r2SCAN predicts that the (110) surface of W₅Cr (space group No. 12) (8.9 Å thick film) has a nearest-neighbor distance averaged over all atoms of 2.558 Å, a film thickness measured between the outermost atomic centers of 7.558 Å and a smallest interatomic separation of 2.439 Å.